Formula & System & Functional & Remark & Result \\
\hline
gaseous CoCl2(NMe3) & name: dichloro(trimethylamine)cobalt & ωB97M-V//ωB97X-D3(BJ) & a ground state's spin is unsure & ΔE for relaxation of the cation from the neutral geometry to a weakly bound fragment complex -0.40 eV \\
amorphous ternary oxide containing indium and gallium in a mole ratio of 1 to 5 & Ga atom (bonded to 4 O; 3.86 Å from the defect) at an O vacancy (charge 0; the missing O was bonded to 4 Ga; nearest metals Ga at 1.3 Å, Ga at 1.6 Å, Ga at 2.3 Å, Ga at 2.3 Å and Ga at 3.4 Å) & DFT-r2SCAN & such values missed their lab check; a learned potential made the glass & quadrupole interaction constant C_Q of the ⁷¹Ga nucleus -11.3 MHz; quadrupole asymmetry parameter η 0.32 \\
a-SiO2 slab with 4.1 surface OH per nm² & reaction [C2H3O2]* + Mo(NMe2)4 → NMe2* + [C2H3O2]Mo(NMe2)3 (Mo(NMe2)4 = tetrakis(dimethylamido)molybdenum) at a full inhibitor layer of acetic acid (bound by AcOH + OH* → C2H3O2* + H2O; 3.4 per nm²), slab cell with a surface area of 1.45 nm² & r2SCAN+rVV10 & an unconfirmed saddle; one patch of a glass that a learned potential made; the slab has a lower form & QTAIM charge of the reacting Si atom at the transition state 3.27 e; QTAIM charge of the reacting O atom at the transition state -1.34 e; QTAIM charge of the reacting Mo atom at the transition state 1.92 e; QTAIM charge of the reacting N atom at the transition state -1.48 e \\
gas-phase dissociation C5Me5 → C9H12 (SMILES CC1=C(C)C(C)=C(C)[C]1) + CH3 & parent molecule: pentamethylcyclopentadienyl radical & ωB97M-V//ωB97X-D3(BJ) & not checked against measurements & energy required to break the bond at T = 0 K 4.54 eV \\